Calculated properties

crystal & system & functional & remark & transition level (+1/-1) below E$_{c}$ [eV] \\
\hline
fluorine incorporated in place of oxygen in a low-density amorphous InGaZnO$_{4}$ network (mass density 5.53 g/cm³) & at an O site originally bonded to Ga at 1.86 Å, Zn at 1.96 Å, In at 2.11 Å & r2SCAN & a learned potential made the glass; not checked against measurements; one site in one model; in a larger cell the conduction band may take its electrons; includes a lasting rearrangement of the glass & -0.39 \\